First-principles data

cubic YZn(100) on a fcc Cu(100) substrate, lattice match 3
functional: r²SCAN+rVV10
work of separation: 3.46 J/m²
shortest distance across: 2.42 Å
contact potential: -0.284 eV

cubic TmMg(110) on a TiO2(110) [P42/mnm] substrate
functional: r²SCAN+rVV10
remark: this method failed a lab check: work of separation
work of separation: 3.01 J/m²

B2 NdCd(111) on a trigonal SrMg2N2(0001) substrate
functional: r²SCAN+rVV10
remark: this method failed a lab check: work of separation
work of separation: 1.29 J/m²

bilayer with ScOBr on top of Sb2Te3
functional: r²SCAN+rVV10
binding energy: 10.8 meV/Å²
spacing: 3.60 Å
interface dipole: -0.0656 eV

hexagonal ScB2(10-11)/cubic Y3Al5O12(110)
functional: r²SCAN+rVV10 with HSE06 band edges
remark: this method failed a lab check: a barrier's change between two metals on one substrate
electron barrier: 1.63 eV
hole barrier: 4.62 eV

LaGaO3/CaHfO3 heterostructure, (001) orientation, at the in-plane lattice constant of SrTiO3
functional: a dielectric-dependent hybrid + spin-orbit coupling
remark: this method failed a lab check: barrier for electrons
electron barrier from the first layer into the second: 0.680 eV

monoclinic As2Te3(100) on a rhombohedral RbErS2(0001) substrate
functional: r²SCAN+rVV10
work of separation: 0.228 J/m²
shortest distance across: 3.60 Å
interface dipole: 2.39 eV

rhombohedral Ni3Se2(10-11) on a tetragonal Pb2ZrTiO6(110) [perovskite (100)] substrate
functional: r²SCAN+rVV10
shortest distance across: 2.05 Å
interface dipole: 1.17 eV

interface between amorphous Al0.9Pr0.1O0.91N0.39 and GaN
functional: dielectric-dependent PBE0
remark: a learned potential made the glass; 4f levels left out
calculated insulator gap: 5.08 eV

cubic CsF(100)/tetragonal Ba2ZrO4(001) heterostructure
functional: r²SCAN+rVV10 with HSE06 band edges
valence offset (film less substrate): -2.80 eV
conduction offset (film less substrate): -0.0639 eV

monoclinic Pt3Si(10-1) on a tetragonal BaTiO3(110) substrate
functional: r²SCAN+rVV10
remark: this method failed a lab check: work of separation
work of separation: 1.35 J/m²

3C-Ag(110)/bixbyite Lu2O3(110)
functional: r²SCAN+rVV10 with HSE06 band edges
remark: this method failed a lab check: a barrier's change between two metals on one substrate
electron barrier: 2.53 eV
hole barrier: 3.19 eV

rhombohedral KTbS2(0001) on a trigonal HfS2(0001) substrate, lattice match 2
functional: r²SCAN+rVV10
work of separation: 0.291 J/m²
shortest distance across: 3.07 Å
interface dipole: -2.75 eV

Sc4PdPt2 (I4/mmm)
functional: PBEsol
remark: the magnetic order is undecided
net magnetic moment: 0.18 μB/atom

Pm-3m LaPb3(100) on Fm-3m Cu(100)
functional: r²SCAN+rVV10
work of separation: 2.20 J/m²
shortest distance across: 2.83 Å
contact potential: -1.25 eV

interface between amorphous Y0.7Ti0.3O1.2N0.3 and GaN
functional: r²SCAN
remark: a learned potential made the glass
insulator density: 4.62 g/cm³
insulator's optical permittivity: 4.54